Simulation summary

1. OsFeP2 (osmium iron phosphide) (No. 26): DFT (PBEsol) aggregate shear-wave velocity VS 3.488 km/s, elastic-constant Debye temperature TD 502.3 K
2. HfW3C4 (hafnium tungsten carbide) (No. 12): r2SCAN meta-GGA volume per atom 10.9 A^3/atom